Simulation summary

GaN, Mg_Ga-v_Ga complex, spin magnetic moments of 2 and 1 μB in charge states +2 and +1, respectively
functional: r2SCAN
remark: the same atoms are lower as another defect; one charge would lose its carrier to a band; such values missed their lab check
effective vibrational energy ħΩ of the charge +2 state along the +2/+1 configuration coordinate: 32 meV
reorganization energy in charge state +1, from the optimized geometry of charge state +2: 0.45 eV
Huang–Rhys factor for lattice relaxation after the charge-state change +2 → +1, evaluated in charge state +1: 12
effective vibrational energy ħΩ of the charge +1 state along the +2/+1 configuration coordinate: 30 meV
0 K emission peak width (FWHM) for capture of a CBM electron by the +2 charge state: 0.33 eV